Simulation summary

At the r2SCAN level, an O atom (bonded to 3 In and 1 Zn; 3.15 Å from the defect) at an O vacancy holding one H (charge -1; as H on metal; the missing O was bonded to 2 In and 2 Zn; nearest metals Zn at 1.8 Å, In at 1.8 Å, Zn at 2.3 Å, In at 2.3 Å and Zn at 3.3 Å) in amorphous In-Zn-O with In:Zn = 2:1 (remark: such values missed their lab check; a learned potential made the glass; the structure isn't a minimum in HSE06; it may ionize in a larger cell; metals trap two of the electrons, and in HSE06 such forms are almost never as stable as charge +1) shows a ¹⁷O C_Q of 0.71 MHz and an asymmetry η_Q of the quadrupole coupling tensor of 0.66. According to r2SCAN, osmium interstitial migration in Nb2N [P-31m] (remark: not checked against measurements) has a migration energy in the (001) plane of 2.26 eV, a migration energy for three-dimensional diffusion of 2.99 eV and a dissolution energy of Os at the rate-limiting saddle point (reference: bulk osmium) of 7.40 eV. At the ωB97M(2) with measured sublimation enthalpies level, the reaction Ir(hfac)(CO)2(g) + 9/2 H2(g) + 3/2 O2(g) → Ir(s) + CF3CHO(g) + CO2(g) + 3 CO(g) + CH4(g) + H2O(g) + 3 HF(g) (hfac: hexafluoroacetylacetonate) (remark: the same calculation in ωB97M-V missed its lab check) shows a 298 K reaction enthalpy of -7.06 eV. At the r2SCAN level, a scandium substitutional on aluminum in Mo3Al [Pm-3n] shows a Bader charge on Sc of 1.35 e, a local magnetic moment on Sc of 0 μ_B, a trace of the relaxation volume tensor of 5.9 Å^3 and a d_min(Sc-Mo) of 2.81 angstrom.